## WV2O6 (#5), antiferromagnetic order between adjacent (110) planes
r²SCAN results
magnetic moment: 0.00 μB per atom

## CrCu3 (#139), using the CrAl3 cell parameters
r2SCAN+rVV10 results
magnetic moment: 0.00 μB per atom

## neptunium disilicide (NpSi2) (#15)
rVV10 results
magnetic moment: 0.00 μB per atom

## disodium hexafluoroiridate (Na2IrF6) (#162), at 7.5 gigapascals
SOGGA results
magnetic moment: 0.11 μB per atom

## C8H20AsLiO4 (#15), at 3 gigapascals
r2SCAN+rVV10 results
magnetic moment: 0.06 μB per atom

## Zr6FeNi (#139)
GGA-PBEsol results
magnetic moment: 0.05 μB per atom

## CaMoF6 (#166), using the SrMoF6 cell parameters
MS-B86bl results
magnetic moment: 0.25 μB per atom

## LaMn2Sn2N (#65), using the LaMn2Ge2N cell parameters
r²SCAN results
magnetic moment: 0.00 μB per atom

## Heusler NbCo2Al
AM05+SOC results
magnetic moment: 0.49 μB per atom
observed: saturation moment per atom = 0.338 μB (L2_1)

## KRuO3 (#11)
r²SCAN results
magnetic moment: 0.20 μB per atom

## UPd4Sn (#216)
PBEsol+SOC results
remark: doubtful
magnetic moment: 0.00 μB per atom

## Mo5CrN6 (#12), using the Hf5CrN6 cell parameters
LDA results
magnetic moment: 0.26 μB per atom